{"formula": "a-SiO2 slab with 4.1 surface OH per nm²", "case": "reaction CoCp(CO)2 → Co(C5H5)(CO)* + CO (CoCp(CO)2 = dicarbonyl(cyclopentadienyl)cobalt) at a full inhibitor layer of bis(dimethylamino)dimethylsilane (bound by SiMe2(NMe2)2 + H* → SiC4H12N* + C2H7N; 2.1 per nm²), less one molecule per cell,, surface cell area 1.45 nm², p = 10 Pa", "xc": "transition-state theory on HSE06-D3(BJ)//r²SCAN+rVV10", "remark": "not checked against measurements; one patch of a glass that a learned potential made; the reference layer relaxed to a lower form; the slab has a lower form; with estimated vibrations", "log10 of the forward rate constant from the adsorbed state (s⁻¹) at 250 °C": -5.5}
{"formula": "clean (100)-oriented TiN surface", "case": "reaction C2H6ClSi* → CH3* + CH3ClSi* at a full inhibitor layer of dichlorodimethylsilane (bound by SiMe2Cl2 → SiC2H6Cl* + Cl*; 1.7 per nm²), cell footprint 1.78 nm²", "xc": "transition-state theory on r²SCAN+rVV10", "remark": "this method missed its lab check on layers' densities and losses; with estimated vibrations", "kB T² d ln k_fwd/dT at 250 °C [eV]": 1.69, "common logarithm of the preexponential factor (in s⁻¹) of the forward rate constant at 250 °C": 13.2, "log10 k_fwd (k_fwd in s⁻¹) at 250 °C": -3.1, "log₁₀ of the forward reaction rate per surface site (s⁻¹) at 250 °C, back reaction ignored": -3.1}
{"formula": "a-Al2O3 slab with 7.2 surface OH per nm²", "case": "reaction O-[C3H9Si]* + MoO2(acac)2 → O-MoO(acac)2(O[C3H9Si])* (MoO2(acac)2 = bis(acetylacetonato)dioxomolybdenum) at a full inhibitor layer of (dimethylamino)trimethylsilane (bound by SiMe3(NMe2) + H* → SiC3H9* + C2H7N; 2.7 per nm²), cell footprint 1.11 nm²", "xc": "r²SCAN+rVV10", "remark": "not checked against measurements; one patch of a glass that a learned potential made; the slab has a lower form", "ΔETS (vs. separated reactants) [eV]": 0.89, "activation barrier from the adsorbed state [eV]": 1.79, "final-state energy with products adsorbed, relative to reactants at infinite separation [eV]": 0.16}
{"formula": "clean Mo(110) surface", "case": "reaction [C5H4N]* + MoO2Cl2 → Cl* + [C5H4N]MoO2Cl* at a full inhibitor layer of pyridine (bound by pyridine → C5H4N* + ½ H2; 4.6 per nm²), cell footprint 1.54 nm²", "xc": "optB88-vdW//r²SCAN+rVV10", "remark": "not checked against measurements; from a constrained structure, not a true saddle; the adsorbed precursor is ionized, so this holds only at about one per cell", "activation barrier from the adsorbed state [eV]": 1.63}
{"formula": "disordered RuO2 layer on Ru(0001), with 3.8 OH per nm² (a model of ruthenium's native oxide) versus methylated amorphous SiO2 (a model of SiOCH), with 2.8 Si-CH3 and 1.4 OH per nm²", "case": "initial uptake of bis(ethylcyclopentadienyl)ruthenium with no inhibitor, p_precursor = 10 Pa", "xc": "transition-state theory on optB88-vdW//r²SCAN+rVV10 (no better than guessing on published processes)", "remark": "r2SCAN+rVV10 missed its lab check on sticking probabilities; first steps on ideal surfaces, not a film's selectivity; one patch of a glass that a learned potential made; the limits are for a further step that takes 1 s or no time; the slab may have a lower form; this approach missed its lab check on selectivity; uptake on SiOCH may be too high; uptake on oxidised Ru is rough", "lower limit of log10 of the uptake rate on oxidised Ru over that on SiOCH at 150 °C": 14.4, "lower limit of log10 of the uptake rate on oxidised Ru over that on SiOCH at 350 °C": 8.6, "upper end of the estimated range of log10 of the oxidized Ru to SiOCH uptake rate ratio at 150 °C": 18.1, "upper end of the estimated range of log10 of the oxidized Ru to SiOCH uptake rate ratio at 350 °C": 11.9}
{"formula": "a-Si2N2O surface with 1.7 NH2 nm⁻², 3.4 OH nm⁻² and 3.4 NH nm⁻²", "case": "MoCl5 adsorbed, surface cell area 1.18 nm², p = 10 Pa", "xc": "transition-state theory on optB88-vdW//r²SCAN+rVV10", "remark": "not checked against measurements; includes a surface proton's move; one patch of a glass that a learned potential made; the slab has a lower form", "common logarithm of the fraction of sites occupied by the intact molecule at equilibrium at 250 °C, disregarding reactions": -1.4}
{"formula": "HfO2 (amorphous, 6.7 surface F per nm²)", "case": "reaction [C2H6N]* + MoCl5 → Cl* + [C2H6N]MoCl4 at a full inhibitor layer of (dimethylamino)trimethylsilane (bound by SiMe3(NMe2) + F* → C2H6N* + SiC3H9F; 2.5 per nm²), cell footprint 1.19 nm²", "xc": "r²SCAN+rVV10", "remark": "not checked against measurements; an unconfirmed saddle; one patch of a glass that a learned potential made; the slab has a lower form", "ΔETS (vs. separated reactants) [eV]": -0.55, "activation barrier from the adsorbed state [eV]": 0.41}
{"formula": "clean W(110) surface", "case": "H2 adsorbed on a full inhibitor layer of 1-hexyne (bound by BuCCH → C6H9* + ½ H2; 5.4 per nm²), cell footprint 1.48 nm²", "xc": "optB88-vdW//r²SCAN+rVV10", "remark": "r2SCAN+rVV10 missed its lab check on layers' densities and losses", "energy of molecular adsorption, with negative values meaning bound [eV]": -0.02}
{"formula": "β-Si3N4(0001) with 6.0 OH and 6.0 NH per nm², carrying the product of O-H* + Ru(EtCp)(NC4H4) → O-Ru(EtCp)* + pyrrole", "case": "reaction Ru(EtCp)* + H2 → RuH(EtCp)* + H* (with that H on an atom that held the fragment), surface cell area 1.50 nm², p = 10 Pa", "xc": "transition-state theory on HSE06-D3(BJ)//r²SCAN+rVV10", "remark": "not checked against measurements; the slab has a lower form", "Arrhenius activation energy of the reaction from the adsorbed state at 250 °C [eV]": 1.03, "log10 of the forward rate constant from the adsorbed state (s⁻¹) at 250 °C": 3.0, "log10(k_rev/s⁻¹) at 250 °C": 8.1, "log₁₀ of the forward reaction rate per surface site (s⁻¹) at 250 °C, back reaction ignored": -1.9}
{"formula": "Si(100)-(2×1) surface with one OH and one H per dimer and all OH groups aligned on one side of the row", "case": "reaction O-H* + HfCp(NMe2)3 → O-Hf(NMe2)3* + CpH (HfCp(NMe2)3 = (cyclopentadienyl)tris(dimethylamido)hafnium), cell footprint 1.18 nm²", "xc": "rev-vdW-DF2//r²SCAN+rVV10", "remark": "r2SCAN+rVV10 missed its lab check on barriers; a higher saddle may lie on the way; a lower path may exist", "activation barrier from the adsorbed state [eV]": 0.96, "ΔETS (vs. separated reactants) [eV]": 0.08}
{"formula": "model native oxide of Mo: a-MoO3, 4.1 OH nm⁻²", "case": "reaction C6H11O* + H2 → C6H12O + H* at a full inhibitor layer of 3-hexyne (bound by hexyne + H* → C6H11*; 2.7 per nm²), cell footprint 1.46 nm²", "xc": "r²SCAN+rVV10", "remark": "this method missed its lab check on layers' densities and losses; one patch of a glass that a learned potential made", "activation barrier from the adsorbed state [eV]": 2.34, "ΔETS (vs. separated reactants) [eV]": 2.20, "final-state energy with products adsorbed, relative to reactants at infinite separation [eV]": 1.07, "E(separated products) − E(separated reactants) [eV]": 1.75, "E_des of the gaseous product [eV]": 0.67}
{"formula": "clean Cu(111) surface", "case": "reaction Ru(EtCp)(dmpd) → C14H19Ru* + H* (by C-H scission; Ru(EtCp)(dmpd) = (2,4-dimethylpentadienyl)(ethylcyclopentadienyl)ruthenium) at a full inhibitor layer of 3-hexyne (bound by hexyne → C6H9* + ½ H2; 2.7 per nm²), less one molecule per cell,, cell footprint 1.48 nm²", "xc": "rev-vdW-DF2//r²SCAN+rVV10", "remark": "not checked against measurements; an unconfirmed saddle; the inhibitors move aside, over an unknown barrier", "ΔETS (vs. separated reactants) [eV]": 0.95, "activation barrier from the adsorbed state [eV]": 1.77, "TS energy on the inhibited surface relative to that on the uninhibited surface, each at its best site [eV]": 0.62}
{"formula": "bare TaN(100), cubic phase, distorted", "case": "tricarbonyl(cycloheptatriene)molybdenum adsorbed, cell footprint 1.54 nm²", "xc": "r²SCAN+rVV10", "remark": "a structure isn't fully relaxed; its electronic state is in doubt; the adsorbed molecule has a nearly broken bond; the ideal slab's distortion is peculiar to this cell", "closest O···Ta contact, O of the molecule to Ta of the surface [Å]": 2.07, "closest C···Ta contact, C of the molecule to Ta of the surface [Å]": 2.23, "largest Mo-C bond stretch on adsorption [%]": 29, "net Bader charge of the adsorbed molecule [e]": -1.98}
{"formula": "hydroxylated monoclinic ZrO2(-111), with 4.5 bridging OH per nm²", "case": "reaction Zr(NMe2)4 → Zr(NMe2)4* (between the inhibitors; Zr(NMe2)4 = tetrakis(dimethylamido)zirconium) at a full inhibitor layer of butanethiol (bound by BuSH + OH* → C4H9S* + H2O; 3.0 per nm²), less one molecule per cell,, 1.33 nm² cell, gas at 10 Pa", "xc": "transition-state theory on HSE06-D3(BJ)//r²SCAN+rVV10", "remark": "not checked against measurements; a lower path may exist; from a constrained structure, not a true saddle; the top may be a constrained point on the way into the layer; with estimated vibrations", "log10 of the forward rate constant from the adsorbed state (s⁻¹) at 250 °C": 7.4}
{"formula": "hydroxylated rutile SnO2(110), with 4.7 terminal OH and 4.7 bridging OH per nm²", "case": "bis(ethylcyclopentadienyl)ruthenium adsorbed on a full inhibitor layer of (dimethylamino)trimethylsilane (bound by SiMe3(NMe2) + H* → SiC3H9* + C2H7N; 2.3 per nm²), 1.29 nm² cell", "xc": "rev-vdW-DF2//r²SCAN+rVV10", "remark": "not checked against measurements; sensitive to the slab's thickness", "energy of molecular adsorption, with negative values meaning bound [eV]": -0.47}
{"formula": "bare WC(0001), ending in W", "case": "reaction Hf(NMe2)4 → C8H23HfN4* + H* (by C-H scission; Hf(NMe2)4 = tetrakis(dimethylamido)hafnium) at a full inhibitor layer of (dimethylamino)trimethylsilane (bound by SiMe3(NMe2) → SiC4H12N* + CH3*; 1.1 per nm²), 0.88 nm² cell", "xc": "rev-vdW-DF2//r²SCAN+rVV10", "remark": "not checked against measurements; from a constrained structure, not a true saddle", "ΔETS (vs. separated reactants) [eV]": -0.20, "activation barrier from the adsorbed state [eV]": 0.68, "TS energy on the inhibited surface relative to that on the uninhibited surface, each at its best site [eV]": 2.81}